compound	symmetry	system	method	remark	result
InGaPAs	Cm	+1% [001] uniaxial strain	DFT (PBEsol)	-	strain energy per atom 0.658 meV per atom; uniaxial stress (tension positive) 0.928 GPa
BiSbSe<sub>3</sub>	P-1	-	DFT (PBEsol)	-	calculated bandgap energy 0.32 eV
TaW2Ti4Mo2	C2/m	-	optB88-vdW	doubtful: it includes the strain energy of another functional's geometry	E<sub>f</sub> -0.07 eV atom⁻¹
Na<sub>2</sub>MnS<sub>2</sub>	Ibam	same cell size and shape as Na<sub>2</sub>CoS<sub>2</sub>	DFT (r2SCAN)	-	bulk elastic modulus 47 GPa
Tl<sub>2</sub>Se	P-3m1	-	optPBE-vdW	-	bulk elastic modulus 16 GPa
MoW<sub>3</sub>Rh<sub>8</sub>	P-1	-	DFT (PBEsol)	-	E<sub>f</sub> -0.27 eV atom⁻¹
Cs<sub>4</sub>RbCuO<sub>2</sub>Se	P4/mmm	-	SevenNet-l3i5 (machine-learned potential)	-	volume per atom 36.5 A^3/atom
MgInSnSb	P4mm	-1.5% [001] uniaxial strain	DFT (r2SCAN)	doubtful	N(E) within ~0.2 eV of E<sub>F</sub> 0.375 states/eV per atom; ⟨v<sub>F</sub>⟩ 10.04 10⁵ m/s; strain energy per atom 0.430 meV per atom